First-principles data

reaction [CH3][N]1[Si]2[N]([CH3])[C]12[CH3]* → cyclo[C(CH3)N(CH3)SiN(CH3)]* on Ru(10-11) | optB88-vdW//rev-vdW-DF2 (remark: the same calculation in rev-vdW-DF2 missed its lab check; a bond is so stretched that an adsorbate may be little more than its pieces; the barrier may be far too high, as the path may not begin at the reactant's lowest pose; further bonds break past the saddle) | activation energy (Ea) relative to the adsorbed reactant state: 0.58 eV
BH₃(ads) → BH₂(ads) + H(ads) on Mo(110) at a B precoverage of 23.2 nm⁻², slab cell with a surface area of 1.12 nm² | rev-vdW-DF2 (remark: this method missed its lab check on clean surfaces' barriers) | activation energy (Ea) relative to the adsorbed reactant state: 0.11 eV | apparent activation energy relative to the gas-phase reactant: -1.89 eV | TS energy shift, covered minus clean surface, gas-referenced: 0.68 eV